CsTi3O6 (space group C2/m) / a learned potential, on slabs that it relaxed and DFT didn't / Wulff-averaged surface energy from slabs optimized by a machine learning interatomic potential without DFT relaxation 0.65 J/m^2 / percentage area of the dominant form in the equilibrium habit, from slabs optimised with a machine-learned interatomic potential and not DFT 41 % / Wulff shape flatness (MLIP-relaxed slabs, no DFT relaxation) 2.03 / Wulff shape elongation (MLIP-relaxed slabs, no DFT relaxation) 1.31 / Wulff particle sphericity Ψ (surface slabs relaxed by a machine-learning force field, not DFT) 0.82
Ti2Nb11B11O48 (space group C2, #5) / r2SCANh / volume 9.0 Å3/atom
Hf2Ge2SbTe (space group P4mm) / DFT-r2SCAN / Wulff-averaged surface energy 0.76 J/m^2 / percentage of total facet area from the dominant form in the equilibrium morphology 47 % / Wulff shape flatness 2.27 / elongation of the equilibrium crystal shape 1 / sphericity (Wulff construction) 0.82 / formation energy of a 5 nm nanoparticle -0.467 eV atom⁻¹
Rb7LiHf22Te48 (space group P1) / r2SCAN+rVV10 / heat of formation -1.01 eV atom⁻¹
Ti6InGa2 (space group C2/m) / DFT-r2SCAN / largest atomic magnetic moment 1.22 μB / spontaneous magnetization 0.18 T / magnitude of the spin polarization at the Fermi level 13 % / energy advantage of parallel spin alignment over the best alternative arrangement 43 meV per magnetic atom
Hg3(BF4)2F4 (space group P-1, #2), (-121) slab / HSE06, as a correction to r2SCAN+rVV10 / ionisation energy calculated with HSE06 9.48 eV / hybrid-functional (HSE06) electron affinity at the most stable facet 5.76 eV
U3Ir3Sb4 (space group I-43d, #220) / DFT-r2SCAN / heat of formation -0.68 eV atom⁻¹
SrBi2O4 (space group R-3m, #166) / r2SCAN+U / crystallographic density D_x 6.88 g/cm³ [experiment: SrBi2O4 (C2/m): density 7.392 g/cm³ (from XRD lattice parameters)]
TiMoB2 (space group Amm2) / DFT-r2SCAN / crystallographic density D_x 6.70 g/cm³ / decomposition energy (negative if stable) -16 meV atom⁻¹ / E_coh 6.54 eV atom⁻¹ / Fermi-level density of states 0.17 per eV per atom
K2Au2TiTe4 (space group C222, #21) / r2SCAN+rVV10 / volume 31.0 Å3/atom
TlCoRhO4 (space group P2_1/m, #11) / DFT-r2SCAN / heat of formation -1.02 eV atom⁻¹
Mg32OTe31 (space group P-43m, #215) / r2SCAN+rVV10 / heat of formation -1.06 eV atom⁻¹
CsKAgNbS4 (space group C2/c, #15), gap: HSE06, wavelength: 589, thickness: 500 / r2SCAN with independent particles and HSE06's gap / difference in optical absorption threshold between polarizations 0.34 eV / α(589 nm) 0.00 per μm / photovoltaic efficiency limit for an absorber thickness of 500 nm 2.6 % / independent-particle electronic dielectric constant 4.67 / Abbe coefficient 11.0
Ba2HfS5 (space group P2, #3) / r2SCAN+rVV10 / Wulff-averaged surface energy 0.36 J/m^2 / percentage of total facet area from the dominant form in the equilibrium morphology 60 % / Wulff shape flatness 2.53
Sr2CoTaO6 (space group P6_3/mmc, #194), (10-13) slab, spin polarisation off / DFT-r2SCAN (remark: may be polar) / surface energy σ 1.66 J/m^2
Rb3MnRh2Sn4O14 (space group P-1, #2) / DFT-r2SCAN / heat of formation -1.69 eV atom⁻¹